Calculated properties

When As1 Br4 Tl1 [C2/c] is calculated with r2SCAN+rVV10, the effective electron mass at 15° to the ab-plane normal is 0.18 m_e, the electron effective mass at 15° from the a axis is 1.8 m_e and the electron effective mass along b is 7.2 m_e.
When Co1 Cr1 Te4 [P2/m] is calculated with r2SCAN+rVV10, the unsigned quadrupole coupling constant (QCC) of Cr is 1.32 MHz and the highest Cr NQR frequency is 0.661 MHz.
When As1 P3 [R3m] is calculated with r2SCAN+rVV10 shifted to the HSE06 gap, the calculated absorption onset energy minus bandgap is 1.40 eV, the direct absorption edge (α = 10 μm⁻¹) is 2.67 eV, the direct-transition absorption coefficient α(589 nm) is 1.5 per μm and the ideal solar cell efficiency for a 0.5 μm thick absorber with direct absorption only is 4.2 %.
We ran r2SCAN meta-GGA on Au2 Ga4 Sc3 [C2/m] and found that its mean atoms-in-molecules (AIM) charge on Sc is 1.57 e, its mean atoms-in-molecules (AIM) charge on Au is -1.56 e and its mean atoms-in-molecules (AIM) charge on Ga is -0.40 e.
When Ag1 Ba4 [Fdd2] is calculated with r2SCAN meta-GGA, the saturation magnetic polarisation Js is 0.026 T.
When Ir1 Ni2 Pd1 [Pmmm] is calculated with r2SCAN meta-GGA, the average spin moment ms per Ni site including the moments it induces is 1.05 μB.
We ran r2SCAN meta-GGA on As4 Ca3 Zn2 [C2/m] and found that its stiffness matrix element C11 is 110 GPa, its stiffness matrix element C12 is 26.5 GPa, its stiffness matrix element C13 is 27.8 GPa, its stiffness matrix element C22 is 110 GPa, its stiffness matrix element C23 is 42.5 GPa and its stiffness matrix element C33 is 102 GPa.
When Ba4 Ga1 Sn1 [P-1] is calculated with r2SCAN meta-GGA, the stiffness matrix element C11 is 26.6 GPa, the stiffness matrix element C12 is 8.7 GPa, the stiffness matrix element C13 is 9.4 GPa, the stiffness matrix element C22 is 32.7 GPa, the stiffness matrix element C23 is 13.3 GPa and the stiffness matrix element C33 is 34.3 GPa.
When Cu2 O5 P1 [Pnnm] is calculated with r2SCAN meta-GGA, the electron DOS effective mass is 9.0 m_e, the conduction-band effective DOS at 300 K is 6.8e+20 cm⁻³, the energy distance to the next-lowest conduction band with the same spin orientation is 0.00 eV, the hole effective mass is 2.7 m_e, the valence-band density-of-states effective mass is 3.1 m_e and the valence-band effective DOS at 300 K is 1.4e+20 cm⁻³.
When PdPt5Bi [P4/mmm] is calculated with r2SCAN meta-GGA, the EFG Vzz (Pd) is -1.72 ×10²¹ V/m², the quadrupole asymmetry parameter for palladium is 0.00, the unsigned quadrupole coupling constant (QCC) of Pd is 27.4 MHz, the highest Pd NQR frequency is 8.23 MHz, the EFG Vzz (Bi) is -23.0 ×10²¹ V/m² and the quadrupole asymmetry parameter for bismuth is 0.00.
When Bi1 K4 Np3 O12 [C2/m] is calculated with r2SCAN meta-GGA, the mean atomic volume is 15.9 Å³/atom.
We ran r2SCAN+rVV10 on Ba2 Pt1 Zn1 [R3m] and found that its average atomic basin volume of barium from Bader analysis is 46.2 Å^3, its average atomic basin volume of platinum from Bader analysis is 33.6 Å^3 and its average atomic basin volume of zinc from Bader analysis is 20.7 Å^3.